First-principles data

anatase TiO2 (space group I41/amd), H on O's site by DD-RSH-CAM -> dNN(H–Ti) at q = +1 2.05 Å, Δr(H) from the lattice site, q = +1 0.07 Å